{"formula": "Au2MgSiSe2Te2", "sg": "C2", "xc": "HSE06", "calculated band-gap energy [eV]": 2.1}